| Formula | Space group | Functional | Remark | Formation energy [eV per atom] |
|---|---|---|---|---|
| orthorhombic TiVW2N2 (titanium vanadium tungsten nitride) | No. 20 | MS2 | doubtful: it includes the strain energy of another functional's geometry | -0.66 |
| orthorhombic Pb2HfSnS6 (lead hafnium tin sulfide) | No. 25 | DFT-LDA | doubtful: it includes the strain energy of another functional's geometry | -0.76 |